Computed values

DFT-PBE gives the (101̄0) surface of CrFeTe₂ (space group P3̄m1) (10.4 Å thick) a net magnetic moment of 1.1 μB/atom.